| Compound | Space group | System | Theory | Result |
|---|---|---|---|---|
| Rb3TaSe4 | I-43m | - | HSE03 | calculated minimum direct energy gap 2.775 eV; directionally averaged hole effective mass (harmonic mean) 1.266 m0 |
| monoclinic C12H8AuN5O3 | C2, No. 5 | -1.5% biaxial strain parallel to (001) | r2SCAN+D4+SOC | calculated minimum direct energy gap 1.368 eV |